According to anisotropic Eliashberg theory in r2SCAN, YLa3Si8 (P-4m2) (spin-orbit: if heavy) has a superconducting transition temperature from anisotropic Eliashberg theory in r2SCAN, including any correction for spin-orbit coupling of 2.6 K.
According to anisotropic Eliashberg theory in r2SCAN, Nb2H3 (Fdd2) (spin-orbit: if heavy) has a superconducting transition temperature from anisotropic Eliashberg theory in r2SCAN, including any correction for spin-orbit coupling of 14.0 K.
At the anisotropic Eliashberg theory in r2SCAN level, GaY3N (Pm-3m) shows a superconducting transition temperature from anisotropic Eliashberg theory in r2SCAN, including any correction for spin-orbit coupling of 0.0 K.
At the anisotropic Eliashberg theory in r2SCAN level, cubic NbBaO3 (spin-orbit: if heavy) shows a superconducting transition temperature from anisotropic Eliashberg theory in r2SCAN, including any correction for spin-orbit coupling of 0.0 K.